Calculated properties

crystal; symmetry; case; method; calculated minimum vertical band gap [eV]; lab value
SnRbCsF₆; P3m1; -; PBE; 5.257; -
SnZrSSe₃; P3m1; -; HSE06; 1.542; -
cubic gallium mononitride; -; (110)-plane biaxial strain: +3%; PBE; 1.274; unstrained GaN (β, F-43m): band gap = 3.23 eV (300 K, direct)
GeSiC2; R3m; -; PBE; 2.716; -